Simulation summary

Q: What does GGA-PBEsol give for Ti14C13Bi in R3m?
A: The density is 5.77 g/cm3, the formation energy with respect to competing phases is 26 meV per atom and the N(E_F) is 0.16 per eV per atom.

Task: estimate the r²SCAN result for SrSbF₇ in P1̄.
Answer: density 4.24 g/cm3, formation energy with respect to competing phases -24 meV per atom and cohesive energy E_c 4.29 eV/atom

Q: What does GGA-PBEsol give for MgNbAl2 in P4/mmm?
A: The density is 4.29 g/cm3, the formation energy with respect to competing phases is 149 meV per atom and the N(E_F) is 0.47 per eV per atom.

Q: What does r2SCAN+U give for titanium vanadium oxide (TiVO₄) in I4̄?
A: The density is 4.42 g/cm3 and the formation energy with respect to competing phases is 19 meV per atom.

Q: What does r²SCAN give for SbB₃O₆ in Pa3̄?
A: The density is 2.30 g/cm3, the formation energy with respect to competing phases is 53 meV per atom and the cohesive energy E_c is 6.05 eV/atom.

Task: estimate the r2SCAN+rVV10 result for CoSiTe in Pbca.
Answer: density 7.13 g/cm3, formation energy with respect to competing phases 154 meV per atom and cohesive energy E_c 4.29 eV/atom

Q: What does r2SCAN+rVV10 give for ZnSeCl in P1̄?
A: The density is 4.19 g/cm3 and the cohesive energy E_c is 2.77 eV/atom.

Q: What does r²SCAN give for Na₃Li₄SrAg₂Mg₂Te₈ in C2?
A: The density is 4.35 g/cm3, the formation energy with respect to competing phases is 28 meV per atom, the cohesive energy E_c is 2.97 eV/atom and the N(E_F) is 0.39 per eV per atom.

Q: What does r²SCAN give for intermetallic HoNi₄Zn in F4̄3m?
A: The density is 9.75 g/cm3, the formation energy with respect to competing phases is -8 meV per atom and the N(E_F) is 0.62 per eV per atom.

Q: What does r²SCAN give for WRe4C3 in P63/mmc?
A: The density is 17.79 g/cm3, the formation energy with respect to competing phases is 72 meV per atom, the cohesive energy E_c is 7.66 eV/atom and the N(E_F) is 0.27 per eV per atom.

Task: estimate the r²SCAN result for sodium yttrium ruthenium phosphide (Na₂YRu₄P₄) in I4/mmm.
Answer: density 5.95 g/cm3, formation energy with respect to competing phases 25 meV per atom, cohesive energy E_c 4.96 eV/atom and N(E_F) 0.43 per eV per atom

Q: What does GGA-PBEsol give for yttrium bismuth titanium oxide (Y₃BiTi₄O₁₄) in C2/c?
A: The density is 5.73 g/cm3 and the formation energy with respect to competing phases is 24 meV per atom.